Computed values

Formula	System	Functional	Remark	Segregation energy for the energetically preferred site, interstitial solute in bulk Al3Sc as reference (negative = stable segregation) [eV]
interstitial F at a Σ5 (210)[001] symmetric tilt grain boundary in Cu3Au-structured Al3Sc	one solute per 1.12 nm² of boundary area	DFT-PBEsol	not checked against measurements	-1.13
interstitial carbon at the coincidence boundary between Al3Sc(111) and the Ta-terminated (0001) surface of WC-type TaN	area per solute 0.87 nm², supercell with 1:4 surface cells, rotation angle 0°, in-plane strains in TaN of -1.6% and -1.6%	DFT (r2SCAN)	not checked against measurements; an idealized interface, with no sites tried inside the TaN	-0.63